Simulation summary

gas-phase reaction InMe2(NEtMe) → InMe(NEtMe) + Me by ωB97M(2)//PBE0-D3(BJ) (remark: not checked against measurements) → ΔH_diss(298 K) of the bond 270.3 kJ mol⁻¹